Simulation summary

hydroxylated monoclinic HfO2(-111), with 2.3 terminal OH and 2.3 bridging OH per nm², O atom (in C11H19O2; bonded to C, and to Hf of the surface; accepting an H bond from O; one of 2 alike) of reacted 2,2,6,6-tetramethyl-3,5-heptanedione (enol) (split into C11H19O2 (on Hf) and H (on O)), coverage 0.57 per nm² by r2SCAN on r2SCAN+rVV10 geometries (remark: other products may be lower) => Bader charge of O (ground state) -1.28 e, Bader charge of O (with the core hole, counting its charge) -0.76 e, adsorbate's gain of Bader electrons with the core hole (which overstates the charge transfer) 0.18, range of the initial-state O 1s shifts over the like atoms (highest less lowest) 0.22 eV
Al(111) surface, no adsorbates or surface termination groups, reaction WF5* → WF4* + F* (further dissociation; following WF6 → WF5* + F*; the grafted W is bonded to four Al of the surface), 1.10 nm² slab cell by RPBE//r2SCAN+rVV10 (remark: not checked against measurements; the starting surface has a lower form) => activation barrier (from the start of the path) -0.01 eV, reverse barrier 0.22 eV
Li/In co-doped zinc-blende ZnO (25% Li and 25% In, as fractions of cation sites), 0 GPa, Zn24Li12In12O48 quasirandom supercell, single configuration by HSE06 on r2SCAN+rVV10 geometries (remark: not checked against measurements) => energy relative to the wurtzite phase 39.3 meV per formula unit
O diffusion along the Σ19 (116)[1-10] symmetric tilt grain boundary in bcc Mo by RPBE (remark: the same calculation in r2SCAN missed its lab check) => activation energy including any defect formation (along [1-10]) 0.69 eV, activation energy including any defect formation (along [33-1]) 2.47 eV
otherwise clean InAs(110), reaction H2(g) + CH3* → H* + CH4(g) (exchange with a surface group; the molecule's H atom bonds to the surface group's C atom, and the rest of the molecule stays on the surface) at a surface In atom, a neighbouring As bears H, 1.57 nm² cell by RPBE//r2SCAN+rVV10 (remark: not checked against measurements) => adsorption energy before reaction (negative if bound) 0.06 eV, reaction energy (from the separated reactants to the separated products) -0.28 eV, reaction energy (from the separated reactants to the adsorbed products, before desorption) -0.16 eV, desorption energy of the gaseous product -0.12 eV
(10-10) surface of AlN with one NH2 group bonded to each outermost aluminum and one hydrogen atom to each outermost nitrogen, band of the Al-N stretch of NH2 bonded to Al and Hf (mixed with the antisymmetric Al-N stretch of NH bonded to three Al; one mode per cell) at the reacting site after the step N-H* + HfCl4 → N-HfCl3* + HCl, lateral cell size 0.9 nm² by rev-vdW-DF2 (remark: the product may have lower forms) => mean length of the stretching bonds 1.915 Å
wurtzite gallium(III) nitride (P63mc, #186), substitutional S on the N site complexed with substitutional Li on the Ga site (SN–LiGa), charge +1, spin 1, about Cs symmetry, nucleus: N with 4 Ga at 1.94 to 1.96 Å, 3.0 Å from the atom with the most spin, mean of 2 alike by HSE06 => net p spin on the atom (in its PAW sphere) 0.032 electrons
zirconium trialuminide (Al3Zr) (I4/mmm, #139), free-standing [110] NW (diameter 0.56 nm), D0₂₃-type, 8 atoms per period along the axis, Al6Zr2, T = 300 K, I ∥ wire axis by r2SCAN (remark: not checked against measurements; partly reconstructed from the ideal cut; magnetic here, unlike the bulk, perhaps spuriously) => ballistic conductance (Fermi level shifted by -0.2 eV) 2.95 G₀, ballistic conductance (Fermi level shifted by -0.1 eV) 2.50 G₀, ballistic conductance (Fermi level shifted by +0.1 eV) 2.03 G₀, ballistic conductance (Fermi level shifted by +0.2 eV) 2.48 G₀
the reaction Ir(acac)(CO)2* → Ir(acac)(CO)* + CO* on Ir(111) precovered with 23.0 B per nm², 1.61 nm² cell, acac: acetylacetonate by optB88-vdW//rev-vdW-DF2 (remark: the same calculation in rev-vdW-DF2 missed its lab check on clean surfaces' barriers; the layer has a lower arrangement that the search missed; the barrier may be far too high, as the path may not begin at the reactant's lowest pose; the surface itself rearranges; the search may have missed a lower arrangement of the layer; it binds differently on the clean surface) => energy of the transition state less that on the clean surface, both relative to the gas 0.64 eV
initially bare Cu2O(111), after adsorbing 7.3 HCl per nm², 1.24 nm² cell by r2SCAN+rVV10 (remark: a rebuilt layer, which a real surface needn't reach; from a provisional projection) => mean Cl-Cu ICOHP (added Cl bonded to 2 Cu) -2.04 eV, mean Cl-Cu bond order ICOBI (added Cl bonded to 2 Cu) 0.30
anatase TiO2 (I41/amd) with a 3.12% Ta fraction on the Ti sublattice (9.1×10²⁰ cm⁻³), periodic neutral impurities, r2SCAN lattice of the undoped host, spin-orbit coupling neglected by TASK on r2SCAN geometries (remark: the same calculation in HSE06 missed its lab check) => computed change in the band gap (undoped host with as many electrons in jellium) 0.050 eV, optical effective mass (undoped host with as many electrons in jellium) 0.910 m_e, unscreened plasma energy (undoped host with as many electrons in jellium) 1.18 eV
capacitor at V = 0 (film: wurtzite AlN (0001), both electrodes: RuO2 (101) with O termination), 8 cation planes thick, rutile RuO2 strained to fit the film, single domain, polarized from bottom to top, with one N vacancy in the outermost layer at the bottom interface, one per 50 Å², neutral cell, planes counted from the interface that the polarization points away from by r2SCAN+rVV10 (remark: not checked against measurements; an electrode reconstructed; the defect may be spread over several sites) => mean cation Bader charge in cation plane 7 2.40 e, mean cation Bader charge in cation plane 8 2.38 e
zircon-type hafnium orthosilicate, substitutional Ti on the Hf site complexed with substitutional P on the Si site (TiHf–PSi), charge -3, spin 1, about C1 symmetry, nucleus: O with 1 P at 1.56 Å and 1 Hf at 2.05 Å, 2.83 Å from the atom with the most spin by r2SCAN on HSE06 geometries (remark: in a test radical the isotropic part was over 25% off the all-electron value) => isotropic ¹⁷O hyperfine coupling a -14.7 MHz, axial ¹⁷O hyperfine coupling b (A∥ = a + 2b) -2.37 MHz
adsorbed CH3CCHCCH2 on θ-CuAl2(101) with mixed Al/Cu termination by RPBE//rev-vdW-DF2 (remark: the same calculation in rev-vdW-DF2 missed its lab check) => formation energy (against CH4(g) and H2(g)) 6.75 eV
Al0.25Ga0.75N/SiO2 heterostructure formed on the polar surfaces of Al0.25Ga0.75N, N atom (bonded to 1 Al at 1.79 Å and 2 Ga at 1.84 to 1.85 Å; 0.0 Å from the defect's centre; 1.0 Å into the Al0.25Ga0.75N from the interface at the N face (000-1) of Al0.25Ga0.75N) at an N dangling bond (backed by two Ga and one Al) (charge -1; 1.0 Å into the Al0.25Ga0.75N from the interface at the N face (000-1) of Al0.25Ga0.75N) in a stack by PBEsol ΔSCF on HSE06 geometries (remark: atoms' shifts narrowly missed their lab check; one small model of the interface) => core-level N 1s binding-energy shift (relative to the same atom without the defect) -2.67 eV, initial-state part of the N 1s shift (relative to the same atom without the defect) -2.18 eV, final-state (screening) part of the N 1s shift (relative to the same atom without the defect) -0.49 eV
thermal ALD of MoSi2 on Mo/Si-terminated tetragonal MoSi2(110) from Mo(N(CH3)2)4, then SiH4, doses: 10 Pa for 2 s then 100 Pa for 10 s, with 5 s purges by a mean-field microkinetic model on optB88-vdW//rev-vdW-DF2 (worse than guessing on published processes) (remark: this model missed its lab check; growth from the precursor alone may be false; the model has no sink for the precursor's carbon, so any that stays limits growth; saturation is unsure, as dense layers rebuild the surface; no growth of MoSi2, with solid C favoured; that may be false, as this functional puts deposition too far uphill; the precursor alone deposits more if its residues can form a compound; not yet steady) => net Mo growth per cycle (400 °C) 0.0065 atoms/nm², net Si growth per cycle (400 °C) 0.013 atoms/nm²
H2O2-mediated oxidation of the SiGe model compound SiH(GeH3)(OH)–H at the Si–H bond in water, 1 M etchant, +3 explicit H2O, multi-step oxidation by r2SCAN-D4/SMD//B3LYP-D4 (remark: this method missed its lab check; in ωB97M-V/SMD it lies below a neighboring minimum, so is no barrier from that side) => Gibbs energy of the first transition state relative to the separated reactants (Si-O forms and 2 H transfers, 25 °C) 57.3 kJ/mol
the aqueous cleavage of the Hf-N bond of HfF3-NH2 (a cluster model of the oxidised surface of a nitride of Hf) by HCl, 3 further explicit waters, etchant at 1 mol/L, its parts already together, a path on which the metal first binds the new group by DLPNO-CCSD(T)/CBS//B3LYP-D4 plus ωB97M-V/SMD solvation (remark: this method missed its lab check; includes the metal's uptake of water; the metal may hold too few waters) => Gibbs energy of the reactant complex relative to the separated reactants (25 °C) -183.0 kJ/mol, Gibbs energy of the first transition state relative to the separated reactants (Hf-Cl forms, 25 °C) -150.2 kJ/mol, Gibbs energy of the intermediate relative to the separated reactants (with the bond whole and a new group other than water on the metal, 25 °C) -185.5 kJ/mol, Gibbs energy of the second transition state relative to the separated reactants (Hf-N breaks and H transfer, 25 °C) -140.5 kJ/mol, Gibbs energy of the product complex relative to the separated reactants (25 °C) -196.9 kJ/mol
bare TiN(100) modified by 3:1 F-for-N replacement (1.4/nm²), recoil ejection of Ti from the surface, kick along the outward normal to Ti, 4 Ti-N and 1 Ti-F bonds to the surface, 2.04 Å below the highest atom, 0.71 nm² cell at 0 K by r2SCAN => mean length of its Ti-N bonds to the surface (before the kick) 2.04 Å, length of its Ti-F bond to the surface (before the kick) 2.30 Å, Bader charge of the kicked Ti (before the kick) 1.74 e, mean Bader charge of the F bonded to it (before the kick) -0.86 e, mean Bader charge of the N bonded to it (before the kick) -1.72 e
a-In-W-O (In:W = 14:1) containing an H_i defect by DD-PBE0 + transition-state theory with r2SCAN prefactors (remark: a learned potential made the glass; the activation energy is too high, to judge by measurements on In-Ga-Zn oxides) => standard deviation over samples of the activation energy of the defect's diffusivity (charge +1, 100 to 400 °C) 0.19 eV
the reaction Ni(CH2CHCH2)(Cp)* → Ni(CH2CHCH2)* + (Cp)* on Ni-terminated δ-Ni2Si(100) (axes b < a < c) precovered with 2.9 N(CH3)2 per nm², 1.05 nm² cell by rev-vdW-DF2 (remark: this method missed its lab check on clean surfaces' barriers; the barrier may be too high, as the path starts above the reactants' lowest state; the layer rearranges into a higher form than its reference, and a lower one may exist) => energy of the transition state relative to the gas-phase reactant -0.32 eV
amorphous phase of In-Ga-Zn-O with 5:1:6 cation stoichiometry, O atom (bonded to 4 Zn; 3.94 Å from the defect) at interstitial H (charge -1; as a hydroxyl; nearest metals Zn at 2.5 Å, Zn at 2.6 Å, Ga at 2.6 Å, Zn at 2.7 Å and Zn at 3.0 Å) by r2SCAN (remark: not checked against measurements; a learned potential made the glass; it may ionize in a larger cell; metals trap two of the electrons, and in HSE06 such forms are almost never as stable as charge +1; includes a lasting rearrangement of the glass; without the cell's charged background, about 0.2 eV higher per unit of positive charge; with the core hole its sign may differ) => initial-state O 1s binding-energy shift (relative to its element's mean in the defect-free film) 0.03 eV, initial-state O 1s binding-energy shift (relative to the same atom without the defect) -0.62 eV
a shorted capacitor of polar (Pca21) ZrO2 (001) between Al(110) electrodes, 8 cation planes thick, fcc Al strained to fit the film, abrupt single-domain model, polarization counted from cubic fluorite, polarized from bottom to top, with one O moved from the film's outermost layer into the electrode at the top interface, one per 80 Å², neutral cell, planes counted from the interface that the polarization points away from by r2SCAN+rVV10 (remark: not checked against measurements; the electrode is strained by up to 6.5%; an electrode reconstructed) => density of states at the Fermi level in cation plane 1 0.11 per eV per cation, density of states at the Fermi level in cation plane 2 0.0074 per eV per cation, density of states at the Fermi level in cation plane 3 0.00082 per eV per cation, density of states at the Fermi level in cation plane 4 0.00012 per eV per cation, density of states at the Fermi level in cation plane 5 0.00021 per eV per cation, density of states at the Fermi level in cation plane 6 0.0025 per eV per cation
Ge4SeS3 (P-1), N on Se's site, an ordered alloy by r2SCAN+rVV10 => distance from the N atom to its nearest neighbour, Ge (charge 0) 1.89 Å, displacement of the N atom from the lattice site (charge 0) 0.58 Å, distance from the N atom to its nearest neighbour, Ge (charge -1) 1.92 Å, displacement of the N atom from the lattice site (charge -1) 0.51 Å
hydroxylated MgO(111) with 13.1 bridging OH groups per nm², band of the antisymmetric Mg-O stretch of O bonded to Hf and three Mg (one mode per cell) at the reacting site after the step O-H* + Hf(NMe2)4 → O-Hf(NMe2)3* + HNMe2, lateral cell size 0.9 nm² by r2SCAN+rVV10 (remark: the product may have lower forms; less sure, as it couples to atoms that were held) => share of the named motion in the band 39 %
H-covered Si(110) with one adatom bound to each topmost Si, etch step (*Si)(*SiH)2Si• + HCl(g) → (*Si)(*SiH)2SiCl + H(g) (the dangling bond taking Cl from HCl), periodic slab with a lateral area of 1.25 nm² by r2SCAN+rVV10 => zero-point correction to the adsorption energy before reaction 0.01 eV, zero-point correction to the reaction energy (from the separated reactants to the separated products) -0.14 eV
amorphous phase of In-Ga-Zn-O with 2:1:2 cation stoichiometry, Ga atom (bonded to 4 O; to 5 O without the defect; 3.87 Å from the defect) at interstitial H (charge +1; as a hydroxyl; nearest metals Zn at 2.5 Å, In at 2.7 Å, Zn at 2.7 Å, In at 2.8 Å and In at 3.5 Å) by HSE06 on r2SCAN geometries (remark: such values missed their lab check; a learned potential made the glass; includes a lasting rearrangement of the glass; the sign means little, as η is near 1) => quadrupole coupling C_Q of ⁷¹Ga -21.0 MHz
vanadium mononitride (VN) (P-6m2, #187), Be diffusion by exchange with a vacancy, N sublattice, paired with V_N, rich limits at the elemental references or the onset of spontaneous vacancy formation, other compounds not considered by optB86b-vdW on r2SCAN geometries (remark: the same calculation in r2SCAN missed its lab check; a structure wasn't relaxed in its final electronic state; diffusion in real samples may be far faster) => activation energy of diffusion with equilibrium vacancies (V-rich) 3.16 eV, activation energy of diffusion with equilibrium vacancies (N-rich) 5.89 eV
BN (F-43m), Si on B's site next to a vacancy of B, charge -2 by r2SCAN (remark: such values missed their lab check) => initial-state N 1s binding-energy shift from the perfect crystal (one atom 1.1 Å from the defect's centre) -3.32 eV, initial-state N 1s binding-energy shift from the perfect crystal (mean over 2 atoms 2.1 Å from the defect's centre, the lower in value of 2 sorts there) -3.74 eV, initial-state N 1s binding-energy shift from the perfect crystal (mean over 2 atoms 2.1 Å from the defect's centre, the higher in value of 2 sorts there) -0.90 eV, initial-state N 1s binding-energy shift from the perfect crystal (one atom 2.8 Å from the defect's centre, the lower in value of 2 sorts there) -3.93 eV, initial-state N 1s binding-energy shift from the perfect crystal (one atom 2.8 Å from the defect's centre, the higher in value of 2 sorts there) -0.79 eV
orthorhombic Pmc2₁ MgZnO2 with Ce at 1.3×10²¹ cm⁻³ on 6.25% of Zn sites, ordered alloy supercell, periodic charge-neutral doping, pristine r2SCAN lattice constants, SOC not included by r2SCAN (remark: not checked against measurements; dopant states pin the Fermi level, so the carrier count is an estimate) => Fermi level above the conduction band edge (undoped host with as many electrons in rigid bands) 1.005 eV, density of states at the Fermi level (undoped host with as many electrons in rigid bands) 2.1e+21 per eV per cm³
diamond (Fd-3m) with Sb on 0.781% of the C sites (1.4×10²¹ cm⁻³), periodic array of neutral dopants, at the undoped r2SCAN lattice, no spin-orbit coupling by HSE06 on r2SCAN geometries (remark: not checked against measurements) => Fermi level above the conduction band edge (undoped host with as many electrons in rigid bands) 0.278 eV, density of states at the Fermi level (undoped host with as many electrons in rigid bands) 7.8e+21 per eV per cm³
clean InN(11-20) surface, reaction InCH3(g) → InCH3* (adsorption of a growth species), 1.40 nm² slab cell by r2SCAN+rVV10 (remark: not checked against measurements) => adsorption energy (negative if bound) -2.50 eV